the Si–Si bond-breaking reaction of Si(OH)3-SiH3, a cluster model for silicon, with HF plus HCl in water (microsolvated by 3 additional H2O, c(preassociated etchant) = 1 mol/L, associative path) was studied in r2SCAN-D4/SMD//B3LYP-D4 (remark: this method missed its lab check; the change with temperature is unreliable), where its log10 of the pseudo-first-order Eyring rate constant per bond in s⁻¹ at 80 °C and 1 mol/L preassociated etchant equals -2.4.
Within r2SCAN-D4//ωB97X-D3(BJ), the gas-phase dissociative ionization e⁻ + GeMe3(NEtMe) → GeMe3⁺ + NEtMe + 2 e⁻ (remark: not checked against measurements) is found to have a reaction threshold energy from thermochemistry at 0 K of 9.25 eV.
Within r2SCAN with HSE06 band edges, silicon at the sulfur position (Si_S) in zinc-blende cadmium(II) sulfide (remark: an unsure finite-size correction) is found to have a ZPL (e⁻ capture at q = +4) of 1.09 eV, a relaxation energy for electron capture in charge state +4 of 0.77 eV, a mean energy of the phonons coupled to electron capture by a center of charge +4 of 9 meV, a Huang–Rhys factor (lower bound) for electron capture in the +4 charge state of 89.7 and a classical CC-diagram barrier to nonradiative electron trapping by a defect of charge +4 of 0.03 eV.
Within harmonic transition-state theory on RPBE//rev-vdW-DF2, the reaction Ir(Cp)* + O* → Ir(cyclo[CCHCHCHCH])* + OH* on Ir(111) is found to have a log10 of the forward rate constant in s⁻¹ at 200 °C, per site at unit coverages of -8.9, a log10 of the forward rate constant in s⁻¹ at 300 °C, per site at unit coverages of -5.2, a log10 of the forward rate constant in s⁻¹ at 400 °C, per site at unit coverages of -2.5 and a log10 of the backward rate constant in site⁻¹ s⁻¹ at 300 °C and unit coverages of 9.9.
Sodium at the carbon position (Na_C) in 4H-silicon carbide (4H polytype, hexagonal C site, charge state +3, Na relaxed off-center, resembling a vacancy-interstitial pair) was studied in PBEsol (partly with r2SCAN force constants) + T-matrix (remark: not checked against measurements; the defect's scattering is probably a little low; a weak resonance can come from the cell's size; from a small supercell, whose images affect the defect strongly; rough, as a distortion around the defect is nearly unstable), where its resonant frequency of phonon–defect scattering equals 2.9 THz.
Within optB86b-vdW on r2SCAN geometries, gold diffusing by the vacancy mechanism in hafnium mononitride (HfN) (Fm-3m, #225) (occupying the Hf lattice site, associated with a missing Hf atom) (remark: the same calculation in r2SCAN missed its lab check) is found to have a Q at fixed vacancy concentration of 3.18 eV.
Within ωB97X-D3(BJ), the gas-phase transition state leading from Pt(CH3)2(CO)2 and HCl to the oxidative-addition product PtH(CH3)2Cl(CO)2 (singlet PES) is found to have a r(Cl–H) for the bond being broken of 1.81 Å, a Mayer bond order (MBO) of the Cl–H bond being broken of 0.35, a bond-forming Pt···Cl distance of 2.51 Å, a Mayer bond order of the incipient Pt···Cl bond of 0.49, a bond-forming Pt···H distance of 1.63 Å and a Mayer bond order of the incipient Pt···H bond of 0.54.
the reaction MoF* → Mo* + F* on Mo(321) precovered with 5.4 F per nm² (lateral cell area: 1.11 nm²) was studied in RPBE//rev-vdW-DF2 (remark: the layer rearranges into a higher form than its reference, and a lower one may exist), where its intrinsic activation energy of the surface step, from the adsorbed reactant equals 0.86 eV.
Within scalar-relativistic r2SCAN, an isolated pair of neutral Ne and Si atoms (lowest electronic state found, the interaction energy over the bare nuclei's repulsion) (remark: not checked against measurements) is found to have a screening function at r = 2.4 Å of 0.000120, a screening function at r = 2.6 Å of 3.6e-05 and a screening function at r = 2.8 Å of -4.4e-06.
Within r2SCAN+rVV10, the reaction Ge2H6(g) → Ge2H5* + H* (dissociative adsorption) at two top atoms that surface each other across a trough (bare Si and bare Si) on otherwise H-covered Si(110) (1.25 nm² cell) (remark: not checked against measurements) is found to have a reactant adsorption energy (negative if bound) of -0.31 eV and an E_rxn (product vs. separated reactants) of -2.64 eV.
the gas-phase ion-pair formation e⁻ + BH(NMe3) → B(NMe3)⁺ + H⁻ + e⁻ was studied in CCSD(T)//ωB97X-D3(BJ) (remark: not checked against measurements; a ground state's spin is unsure), where its reaction threshold energy from thermochemistry at 0 K equals 8.03 eV.
the gas-phase dissociative electron attachment e⁻ + BHEt → BH⁻ + C2H5 was studied in PBE0-D3(BJ)//ωB97X-D3(BJ) (remark: not checked against measurements), where its reaction threshold energy from thermochemistry at 0 K equals 3.32 eV.
Ti at the coincidence interface of Ru(0001) with β-Si3N4(0001) (one solute atom per 1.58 nm², matched at 25:3 surface cells, rotated by 30°, Si3N4 strained by 2.6% and 2.6%) was studied in PBEsol (remark: not checked against measurements; an idealized interface, with no sites tried inside the Si3N4), where its segregation energy at the preferred site with respect to the substitutional position in bulk Ru (negative = exothermic) equals -1.15 eV.
Within LAK on r2SCAN geometries, a Ga atom (bonded to 5 O; 2.49 Å from the defect) at interstitial H (charge +1; as a hydroxyl; nearest metals Ga at 2.3 Å, Ga at 2.3 Å, Ga at 2.5 Å, Ga at 2.9 Å and In at 3.2 Å) in amorphous In-Ga oxide (In:Ga = 1:1) (remark: such values missed their lab check; a learned potential made the glass) is found to have a nuclear quadrupole coupling constant C_Q of ⁷¹Ga of 19.4 MHz.
Within CCSD(T)//PBE0-D3(BJ), the gas-phase reaction MoO2I2 → MoO2I + I is found to have an enthalpy of bond dissociation at 298 K of 279.7 kJ mol⁻¹.
A C atom (in C8H11O2Si; bonded to H and 2 C; one of 5 alike) of the adsorbed product of the step O-H* + SiPh(OMe)3 → O-SiPh(OMe)2* + MeOH on SiO2 (amorphous, 4.1 surface OH per nm²) (θ = 0.69 nm⁻²) was studied in r2SCAN ΔSCF on r2SCAN+rVV10 geometries (remark: its lab check passed, but had no case like this; one small patch, and a learned potential made the glass; the surface is metastable, as it has a lower form; the product may have lower forms), where its C 1s core-electron binding energy (CEBE) from the adsorbate-free substrate's vacuum level on a scale anchored to one measured line equals 289.80 eV.
Within r2SCAN-D4//ωB97X-D3(BJ), the gas-phase electron-impact dissociative ionization ZrHCl2 + e⁻ → H⁺ + ZrCl2 + 2e⁻ (remark: not checked against measurements) is found to have a reaction threshold energy from thermochemistry at 0 K of 16.61 eV.
Ga on N's site in wurtzite GaN (P63mc) (charge 0, spin 1, about C3v symmetry, nucleus: N with 4 Ga at 1.92 to 1.97 Å, 3.39 Å from the atom with the most spin, mean of 3 alike) was studied in DD-PBE0 on HSE06 geometries, where its ¹⁴N Fermi contact hyperfine constant equals 3.01 MHz, its ¹⁴N anisotropic hyperfine constant b (A∥ = a + 2b) equals 0.94 MHz and its atomic spin population (Voronoi partitioning) equals 0.033 electrons.
Within r²SCAN, B-for-Si substitution at the (113) twin boundary of C54-TiSi2 (1.4 solute atoms per nm², axes named a < b < c) is found to have a smallest distance between an boron atom and any silicon atom of 2.03 Å, a smallest distance between an boron atom and any titanium atom of 2.46 Å, a Bader charge of the B solute of -1.94 e and a segregation-induced normal expansion of the grain boundary, relative to the undecorated boundary of -0.12 Å.
wurtzite Al0.75Sc0.25N with P on 2.08% of the anion sites (stress-free, one quasi-random Al36Sc12PN47 cell, single domain) was studied in r2SCAN+rVV10 (remark: not checked against measurements), where its piezoelectric coefficient e33 equals 2.20 C m⁻², its piezoelectric coefficient e31 equals -0.69 C m⁻², its piezoelectric coefficient e15 equals -0.25 C m⁻² and its thin-film piezoelectric stress constant e31,f (clamped) equals -1.80 C m⁻².
Within HSE06 on r2SCAN+rVV10 geometries, KNbO3 perovskite (epitaxial (001) film, -3% in-plane biaxial strain, P4mm symmetry) (remark: not checked against measurements) is found to have a calculated bandgap of 3.1 eV.
Within r2SCAN+rVV10, an unsupported (101) nanosheet comprising 5 cationic layers of t-HfO2 (P42/nmc) (2 adsorbed H2O per face per 45 Å² surface unit cell, indices based on a 3.6 × 3.6 × 5.2 Å unit cell) (remark: not checked against measurements; it may have no barrier to the lower form; sensitive to the arrangement of H; only metastable) is found to have an absolute difference in E_vac between the top and bottom surfaces of 0.01 eV and a Δ(E_vac − E_VBM) relative to the bare film (bulk VBM, mean of the two faces) of -0.30 eV.
the Σ33 (118)[1-10] symmetric tilt grain boundary in bcc W was studied in r²SCAN (remark: this method missed its lab check), where its grain boundary energy equals 2.571 J m⁻² and its excess volume per unit area equals 0.30 Å.
an extra N atom in amorphous MoN (in one cell, at the most stable site, with nearby atoms Mo 1.92, Mo 1.93, Mo 2.26 Å away, without zero-point energy) was studied in r²SCAN (remark: not checked against measurements; a most stable site has a host atom moved to another place, and a lower one may have been missed; a learned potential made the glass), where its solution energy per atom at the most stable site relative to N2 gas equals -0.70 eV.
an isolated pair of neutral S and Rh atoms (lowest electronic state found, positive if the Rh end is positive) was studied in scalar-relativistic r2SCAN, where its μ at 2 Å separation equals 2.96 D.
Within r2SCAN+rVV10, dicarbonyl(methylcyclopentadienyl)(nitrosyl)molybdenum adsorbed on a full inhibitor layer of acetic acid (bound by AcOH + NH2* → C2H3O2* + NH3; 4.3 per nm²) on a-Si3N4 with 4.3 NH2/nm² and 4.3 NH/nm² (slab cell with a surface area of 1.16 nm²) (remark: not checked against measurements; one patch of a glass that a learned potential made; the slab has a lower form) is found to have a molecular E_ads, negative for exothermic adsorption of -0.88 eV.
Within ωB97M-V//ωB97X-D3(BJ), gaseous Fe(C4H6)(CO)⁻ (quartet, anion of: (butadiene)(carbonyl)iron) (remark: the doublet is spin-contaminated, so the true gap may differ much) is found to have an electronic energy of the S = 1/2 state relative to the S = 3/2 state of 0.36 eV.
the cleavage of the Ge–O bond by aqueous OH⁻ in the Ge(OH)F2-OGe(OH)3 cluster model of GeO2 (3 added explicit waters, c(etchant) = 1 mol/L, along the associative path) was studied in ωB97M-V/C-PCM//B3LYP-D4 (remark: this method missed its lab check), where its ΔG‡ of TS5 measured from the separated reactants (2 H transfers, 25 °C) equals -63.3 kJ mol⁻¹, its relative Gibbs energy of intermediate 5 (adduct, 25 °C, separated reactants = 0) equals -83.1 kJ mol⁻¹, its ΔG(TS6, Ge–O cleavage) vs. separated reactants at 25 °C equals -82.9 kJ mol⁻¹ and its G_rel of the product complex (25 °C, reference: infinitely separated reactants) equals -108.2 kJ mol⁻¹.
tetragonal (P42/nmc) Hf0.5Zr0.5O2 with Ce on 6.25% of the cation sites (clamped to the polar phase's (111) plane at +3% biaxial strain, in its own lowest orientation, one quasi-random Hf15Zr15Ce2O64 cell) was studied in LDA (remark: not checked against measurements; the tetragonal cell is distorted, and is tetragonal only on average), where its ε∞ (mean) equals 5.48.
A Zn atom (neighbours O at 1.92, 1.93, 1.95 and 2.23 Å; nearest metal Ga at 2.93 Å; 3.97 Å from the defect) at an O vacancy (charge +1; the missing O was bonded to 3 Ga; nearest metals Ga at 1.5 Å, Ga at 2.0 Å, Ga at 2.9 Å, Zn at 3.4 Å and Ga at 3.5 Å) in amorphous gallium-zinc oxide (2:1 Ga:Zn) was studied in HSE06 on r2SCAN geometries (remark: a learned potential made the glass; this form is never the stable one in HSE06), where its integrated s spin density within the atom's PAW sphere equals 0.002 electrons, its p spin population ρp inside the atom's PAW sphere equals 0.001 electrons and its d-orbital spin population in the atom's PAW sphere equals 0.001 electrons.
InAs (F-43m) with Tl on 6.25% of the In sites (1.1×10²¹ cm⁻³) (periodic array of neutral dopants, at the undoped r2SCAN+rVV10 lattice, no spin-orbit coupling) was studied in HSE06 on r2SCAN geometries (remark: not checked against measurements), where its electron–dopant scattering potential (rms matrix element × cell volume) for states 1.03 Å⁻¹ apart and 1.19 eV from the band edge equals 59 eV Å³.
Within optB88-vdW//r2SCAN+rVV10, the reaction Hf(NMe2)4 → C8H23HfN4* + H* (by C-H scission; Hf(NMe2)4 = tetrakis(dimethylamido)hafnium) at a full inhibitor layer of trimethoxy(propyl)silane (bound by Si(nPr)(OMe)3 → SiC6H15O3* + ½ H2; 1.8 per nm²) on clean Pt(111) surface (slab cell with a surface area of 1.67 nm²) (remark: not checked against measurements) is found to have a transition-state energy relative to the separated reactants of -0.37 eV, an activation barrier from the adsorbed state of 0.63 eV, a ΔETS, inhibited minus uninhibited surface, each at its best site of 2.54 eV and a ΔEr for forming the adsorbed products from the non-interacting reactants of -1.44 eV.